HISS run on ZrCu2Ga (Fm-3m), (110) surface, 6.5 Å film finished: WF = 4.45 eV
DFT-r2SCAN run on K4Ta3NbO12 (Im-3m, #229), neutral potassium vacancy, 40-atom host supercell finished: average outward breathing displacement of the defect's nearest neighbours = 0.026 Å, max. displacement of host atoms = 0.137 Å
DFT-HSE06 run on Ba2VPO7 (Cm, #8), neutral oxygen self-interstitial, 33-atom host supercell finished: max. displacement of host atoms = 0.803 Å
vdW-DF2 run on HfZrCoNi (Amm2) finished: near-Fermi-level density of states (DOS, window half-width ≈ 0.2 eV) = 0.813 states/eV per atom, Fermi velocity averaged over the Fermi surface = 3.032 10⁵ m/s
PET-OMat-S (machine-learned potential) run on RbNbS3 (Cm, #8), arsenic substituting for sulfur (site 3 of 4), 1 out of 18 finished: substitutional energy = 1.55 eV
DFT-PBEsol run on Al2SnWO8 (Cm), Sb substituting for Sn, 1 in 4 finished: substitutional energy = 1.22 eV
DFT-HSE06 run on YO (R-3m), (11-20) surface, 10.7 Å film finished: calculated band gap = 0.00 eV
DFT-r2SCAN run on hcp Ag (P6_3/mmc, #194), molybdenum substitutional, 1 out of 36 (remark: doubtful) finished: near-Fermi-level density of states (DOS, window half-width ≈ 0.4 eV) = 0.293 states/eV per atom, net magnetic moment of the simulation cell (spin only) = 3.405 μ_B, maximum local spin moment = 3.057 μ_B
DFT-PBEsol run on Fe2Co2Pt (R3m, #160), neutral iron vacancy (next to 6 Co and 6 Fe), 35-atom host supercell finished: near-Fermi-level density of states (DOS, window half-width ≈ 0.4 eV) = 1.085 states/eV per atom, spin polarisation near the Fermi level = -51.11 %, net magnetic moment of the simulation cell (spin only) = 60 μ_B, maximum local spin moment = 2.736 μ_B
HSE06+D3(BJ) run on SiSbTe2S (P1, #1) finished: calculated band gap = 1.02 eV
DFT-PBEsol run on SrSbO3 (R3) finished: mass per unit volume = 5.576 g/cm^3, average nearest-neighbor distance = 2.130 Å, a-axis lattice constant = 5.822 Å, c-axis length = 15.67 Å, mean nearest-neighbour (NN) distance of antimony for a coordination number of 6 = 2.169 Å
PET-OMat-S (machine-learned potential) run on ScMnPt2 (P4/mmm, #123), neutral manganese on the scandium site, supercell size: 32 atoms, reference: pure elements finished: energy of formation = 1.92 eV
DFT-PBEsol run on Sr2CoGe2O7 (P-42_1m, #113), neutral oxygen vacancy (next to 2 Ge), 48-atom host supercell finished: calculated E_gap (HOMO-LUMO) = 0.655 eV
mBEEF run on TiRh (Cmcm, #63), (010) slab, 9.3 Å slab (remark: doubtful: it includes the strain energy of another functional's geometry) finished: surface energy σ = 1.76 J/m²
DFT-HSE06 run on TiSn3S6Se2 (C2, #5), iodine substituting for selenium, 1 out of 4 finished: substitutional energy = 0.12 eV
DFT-PBEsol run on Ti5PdSb2 (I4/mcm, #140) (remark: without LO-TO splitting) finished: highest Γ-point phonon frequency = 322 cm-1